According to r²SCAN+SOC, TaIrTiAl in #216 (remark: not the ground state) has a DOS within ~0.2 eV of EF of 0.218 states/eV per atom, a maximum local spin moment of 1.600 μB and a maximum magnitude of the site-projected orbital moment of 0.009 μB.

According to r2SCAN, BaZnSi in #194 has a DOS within ~0.2 eV of EF of 0.226 states/eV per atom.

At the HSE03 level, PdCu5 in #189 shows a DOS within ~0.2 eV of EF of 0.265 states/eV per atom.

At the HISS level, Sr2AuO4 in #139 shows a DOS within ~0.2 eV of EF of 0.043 states/eV per atom.